Task: estimate the PW91 result for MnNiAlSn in No. 216.
Answer: average DOS within approximately ±0.2 eV of the Fermi level 0.616 states/eV per atom, average electron speed at the Fermi level 3.267 10⁵ m/s, electron spin polarization in an energy window around E_F -46.82 % and maximum local spin moment 3.610 Bohr magnetons

Task: estimate the LDA (VWN) result for HfNb₂CN₂ in No. 164 (on the lattice of TiNb2CN2).
Answer: average DOS within approximately ±0.2 eV of the Fermi level 0.343 states/eV per atom

Q: What does DFT-PBEsol give for NaCl-type hafnium carbide (-1% biaxial strain in the (110) plane)?
A: The average DOS within approximately ±0.2 eV of the Fermi level is 0.144 states/eV per atom and the average in-plane stress (σ_xx + σ_yy)/2 (tensile > 0) is -5.822 GPa.

Task: estimate the DFT-PBE result for Nb₂MnB₂ in No. 127 (spins alternating (100) planes).
Answer: average DOS within approximately ±0.2 eV of the Fermi level 0.544 states/eV per atom and maximum local spin moment 0.514 Bohr magnetons